## gaseous HfF(NH3)⁺, singlet, cation of: amminefluorohafnium
ωB97X-D3(BJ) results
ZPVE: 1.081 eV
lowest harmonic vibrational frequency: 76 cm-1
maximum harmonic vibrational wavenumber: 3521 cm-1

## gaseous Ta(CH2Ph)Cl4⁺, doublet, cation of: (benzyl)tetrachlorotantalum
ωB97X-D3(BJ) results
ZPVE: 3.402 eV

## gaseous MoCl3(NCMe)2, name: bis(acetonitrile)trichloromolybdenum
ωB97X-D3(BJ) results
ZPVE: 2.685 eV

## gaseous ZnI2⁻, doublet, anion of: zinc diiodide
ωB97X-D3(BJ) results
ZPVE: 0.026 eV